Calculated properties

When a slab model of the tetragonal HfO2 (100) surface (P42/nmc, free-standing, 8 cation layers) (indexed with a = 3.6 Å, b = 3.6 Å, c = 5.2 Å, 3 × (O → 2 F) per 37 Å² surface cell on each side) is calculated with one-shot HSE06 on r²SCAN+rVV10 orbitals and geometries (remark: not checked against measurements; it may have no barrier to the lower form; rough, as the bare film leaves this phase; only metastable), the reaction energy relative to the bare film per O replaced by 2 F, consuming HF and releasing H2O (negative if favorable) is -1.504 eV.

When a vacuum-separated Hf0.5Zr0.5O2 (011) slab containing 8 cation planes and constructed from the non-centrosymmetric orthorhombic structure (space group Pca2_1) (polar axis: c, cation order: alternating Hf/Zr planes, substitution: 2 Cl for one O, substitutions per face: 1 per 37 Å² cell, face labels: by as-cut polarization) is calculated with LDA on r²SCAN+rVV10 geometries (remark: not checked against measurements; the film left that phase as it relaxed, and what it became depends on the search; rough, as the bare film leaves this phase), the reaction energy relative to the bare film per O replaced by 2 Cl, consuming HCl and releasing H2O (negative if favorable) is -1.780 eV.